[r2SCAN+rVV10] zero-bias MIM junction of FE Hf0.5Zr0.5O2(111) (Pca2_1) with Ru(0001) on both sides, 6 cation planes thick, ordered alloy, hcp Ru strained to fit the film, abrupt single-domain model, polarization counted from cubic fluorite, with W in place of the metal of the electrode's first plane at its top interface, at the bottom electrode (remark: this method missed its lab check; includes any change in the interface's bonding): electron barrier change ΔΦn upon polarization switching (away from the electrode minus toward it) = -0.30 eV, effective charge-screening length l_eff = -0.042 Å
[TASK on r2SCAN+rVV10 geometries] a shorted capacitor of polar (Pca21) ZrO2 (001) between W(110) electrodes, 8 cation planes thick, bcc W strained to fit the film, abrupt single-domain model, polarization counted from cubic fluorite, with 1/2 F added for each outermost cation at its top interface, at the top electrode (remark: the same calculation in r2SCAN+rVV10 missed its lab check; includes any change in the interface's bonding): electron barrier change ΔΦn upon polarization switching (away from the electrode minus toward it) = -0.48 eV
[TASK on r2SCAN+rVV10 geometries] short-circuited Pt(111)/wurtzite AlN(0001)/Pt(111) capacitor, 8 cation planes thick, fcc Pt strained to fit the film, abrupt single-domain model, with 1/3 H added for each outermost cation at its top interface, at the bottom electrode (remark: the same calculation in r2SCAN+rVV10 missed its lab check; an electrode reconstructed; includes any change in the interface's bonding): electron barrier change ΔΦn upon polarization switching (away from the electrode minus toward it) = 0.01 eV
[TASK on r2SCAN+rVV10 geometries] a shorted capacitor of polar (Pca21) HfO2 (001) between W(110) electrodes, 10 cation planes thick, bcc W strained to fit the film, abrupt single-domain model, polarization counted from cubic fluorite (remark: the same calculation in r2SCAN+rVV10 missed its lab check; includes any change in the interface's bonding): electron barrier change ΔΦn upon polarization switching (away from the electrode minus toward it) = -0.52 eV
[r2SCAN+rVV10] a shorted capacitor of polar (Pca21) Hf0.5Zr0.5O2 (001) between Ti-ended TiN(111) electrodes, 8 cation planes thick, ordered alloy, rock-salt TiN strained to fit the film, abrupt single-domain model, polarization counted from cubic fluorite, with Y in place of all the outermost cations and 1/2 O removed for each outermost cation at its top interface, at the top electrode (remark: this method missed its lab check; includes any change in the interface's bonding): electron barrier change ΔΦn upon polarization switching (away from the electrode minus toward it) = 1.33 eV, effective charge-screening length l_eff = 0.137 Å
[PBEsol with a finer k-mesh on r2SCAN+rVV10 geometries] a shorted capacitor of polar (Pca21) ZrO2 (001) between Ti-ended TiN(111) electrodes, 8 cation planes thick, rock-salt TiN strained to fit the film, abrupt single-domain model, polarization counted from cubic fluorite, with 1/2 N added for each outermost cation at its top interface, at the top electrode (remark: the same calculation in r2SCAN+rVV10 missed its lab check; a band edge is near the Fermi level in r2SCAN+rVV10, so carriers may spill into the film; electrons in the film probably pin an interface's barrier; includes any change in the interface's bonding): electron barrier change ΔΦn upon polarization switching (away from the electrode minus toward it) = 0.37 eV
[LDA on r2SCAN+rVV10 geometries] short-circuited W(110)/wurtzite Zn0.67Mg0.33O(0001)/W(110) capacitor, 8 cation planes, ordered, zigzag minority-cation chains, bcc W matched to film, single domain (remark: the same calculation in r2SCAN+rVV10 missed its lab check; the electrode is strained by up to 5.7%; an interface reacted; carriers spilled into the film in r2SCAN+rVV10, so barriers and fields reflect a pinned band edge, not the interface; includes any change in the interface's bonding): electron barrier change ΔΦn upon polarization switching (away from the electrode minus toward it) = -0.59 eV
[PBEsol with a finer k-mesh on r2SCAN+rVV10 geometries] wurtzite-phase Zn0.67Mg0.33O (0001) layer between two grounded B-terminated ZrB2 (0001) contacts, 8-cation-plane alloy film, zigzag-chain minority-cation order, AlB2-type ZrB2 strained to match, abrupt contacts, single-domain state (remark: the same calculation in r2SCAN+rVV10 missed its lab check; carriers spilled into the film in r2SCAN+rVV10, so barriers and fields reflect a pinned band edge, not the interface; includes any change in the interface's bonding): electron barrier change ΔΦn upon polarization switching (away from the electrode minus toward it) = -1.95 eV